HSE run on α-quartz silica (P3221), Au_i defect, charge 0, spin 1/2, about C1 symmetry, nucleus: O with 2 Si at 1.62 to 1.63 Å, 3.07 Å from the atom with the most spin (remark: this charge is never the stable one) finished: p-projected spin magnetization within the atom's PAW sphere = 0.005 electrons
HSE run on disilicon dinitride oxide (Si2N2O) (Cmc21), Fe_Si defect, charge -2, spin 2, about C1 symmetry, nucleus: N with 2 Si at 1.64 Å and 1 Fe at 1.98 Å, 1.98 Å from the atom with the most spin, mean of 2 alike finished: p-projected spin magnetization within the atom's PAW sphere = 0.024 electrons
HSE run on monoclinic hafnium oxide (P21/c), Si_Hf defect, charge +1, spin 1/2, about C1 symmetry, nucleus: O with 1 Si at 1.79 Å and 2 Hf at 2.39 to 2.51 Å, 2.19 Å from the atom with the most spin finished: p-projected spin magnetization within the atom's PAW sphere = 0.385 electrons
HSE run on beta-Si3N4 (P63/m), Si on N's site, charge +2, spin 1/2, on the N site with 3 Si at a mean 1.73 Å, about C1 symmetry, nucleus: N with 3 Si at 1.68 to 1.75 Å, 3.03 Å from the atom with the most spin finished: p-projected spin magnetization within the atom's PAW sphere = 0.067 electrons
HSE run on alpha-alumina (R-3c), (H_i + H_i) complex, charge +1, spin 1/2, about C1 symmetry, nucleus: O with 4 Al at 1.88 to 2.01 Å and 1 H at 1.93 Å, 1.93 Å from the atom with the most spin (remark: this charge is never the stable one) finished: p-projected spin magnetization within the atom's PAW sphere = 0.052 electrons
HSE run on cubic indium oxide, Ga_In defect, charge +1, spin 1/2, on the In site with 6 O at a mean 2.18 Å, about C1 symmetry, nucleus: O with 1 Ga at 2.13 Å and 2 In at 2.23 to 2.34 Å, with the most spin finished: p-projected spin magnetization within the atom's PAW sphere = 0.616 electrons
HSE run on zincite (zinc oxide), N_i defect, charge +1, spin 1, about Cs symmetry, nucleus: O with 1 N at 1.25 Å and 2 Zn at 2.11 to 2.13 Å, 1.25 Å from the atom with the most spin finished: p-projected spin magnetization within the atom's PAW sphere = 0.470 electrons